YPt₂In (010) surface (space group P2₁/m), 10.9 Å film by PBEsol (remark: doubtful) → density of states N(E) averaged over approximately EF ± 0.2 eV 0.533 states/eV per atom
TiVO₄ (110) surface (space group I4₁md), 11.4 Å film by LDA → density of states N(E) averaged over approximately EF ± 0.2 eV 0.233 states/eV per atom, DOS spin polarization near EF 91.53 %, highest spin magnetic moment among all atomic sites 1.342 μ_B
SrNiSi₂, film with its surfaces parallel to the (112̄0) planes, about 10 Å thick (on the ordered crystal's own axes), with Pd for the outermost Ni by r2SCAN (remark: doubtful) → density of states N(E) averaged over approximately EF ± 0.2 eV 0.364 states/eV per atom
Cu₂SnP₂ (101̄1) surface (space group P3̄m1), 11.8 Å film by r2SCAN → density of states N(E) averaged over approximately EF ± 0.2 eV 0.403 states/eV per atom
Sc2SbSe (space group Pnma), (001) surface, 20.2 Å film by HSE06 → density of states N(E) averaged over approximately EF ± 0.2 eV 0.597 states/eV per atom
Au2Cu (space group Pnma), (010) surface, 4.0 Å film by PBEsol (remark: doubtful) → density of states N(E) averaged over approximately EF ± 0.2 eV 0.310 states/eV per atom
Pd₄Ag₃Ga (100) surface (space group I4/mmm), 10.4 Å film by HSEsol → density of states N(E) averaged over approximately EF ± 0.2 eV 0.197 states/eV per atom
La₈PdSn₂ (001) surface (space group C2/m), 6.4 Å film by PBEsol → density of states N(E) averaged over approximately EF ± 0.2 eV 1.269 states/eV per atom
Ir₂Ni (001) surface (space group I4/mmm), 10.8 Å film by vdW-DF-cx → density of states N(E) averaged over approximately EF ± 0.2 eV 1.595 states/eV per atom
WSeTe (space group C2/m), sheet, 4 layers by rev-vdW-DF2 → density of states N(E) averaged over approximately EF ± 0.2 eV 0.261 states/eV per atom
Ba₂Zn, film with its surfaces parallel to the (110) planes, about 12 Å thick, with Ca for the outermost Ba by PBEsol → density of states N(E) averaged over approximately EF ± 0.2 eV 0.910 states/eV per atom
MgY₂Ag, film with its surfaces parallel to the (110) planes, about 10 Å thick by rev-vdW-DF2 → density of states N(E) averaged over approximately EF ± 0.2 eV 1.080 states/eV per atom
Mg₂YAs₂, film with its surfaces parallel to the (112̄0) planes, about 11 Å thick (on the ordered crystal's own axes), with Al for the outermost Mg by PBEsol → density of states N(E) averaged over approximately EF ± 0.2 eV 0.235 states/eV per atom
V₂WSi₂ (100) surface (space group P4/mbm), 12.9 Å film by PBEsol → density of states N(E) averaged over approximately EF ± 0.2 eV 0.742 states/eV per atom
Hf₂Se, film with its surfaces parallel to the (0001) planes, about 12 Å thick, with Sn for the outermost Hf by PBEsol → density of states N(E) averaged over approximately EF ± 0.2 eV 0.426 states/eV per atom
Ta₃Mo₃C₄ (110) surface (space group P4mm), 8.8 Å film by HSE06 → density of states N(E) averaged over approximately EF ± 0.2 eV 0.365 states/eV per atom
SrAu₂Al₂ (100) surface (space group P4/nmm), 6.7 Å film by N12 (remark: doubtful) → density of states N(E) averaged over approximately EF ± 0.2 eV 0.508 states/eV per atom
LaNiSi2 (space group R-3m), (11-20) surface, 3.9 Å film by HSE06 → density of states N(E) averaged over approximately EF ± 0.2 eV 0.655 states/eV per atom
MgAg3Zn3, (0001) film, about 9 Å thick (on the ordered crystal's own axes) by r2SCAN → density of states N(E) averaged over approximately EF ± 0.2 eV 0.361 states/eV per atom
Ti4TaRu5 (space group P4/mmm), (101) surface, 12.0 Å film by r2SCAN (remark: doubtful) → density of states N(E) averaged over approximately EF ± 0.2 eV 0.540 states/eV per atom
Y₃Cu₂ (space group Cmmm) by mBEEF → density of states N(E) averaged over approximately EF ± 0.2 eV 0.890 states/eV per atom
RuNi₄Al₅ (110) surface (space group P4/mmm), 8.2 Å film by HSE06 → density of states N(E) averaged over approximately EF ± 0.2 eV 0.425 states/eV per atom
Ir₄Rh (101̄1) surface (space group R3̄m), 9.3 Å film by r2SCAN+SOC → density of states N(E) averaged over approximately EF ± 0.2 eV 1.175 states/eV per atom
AmP (space group Fm3̄m) by HISS → density of states N(E) averaged over approximately EF ± 0.2 eV 0.689 states/eV per atom, DOS spin polarization near EF 98.41 %, highest spin magnetic moment among all atomic sites 6.011 μ_B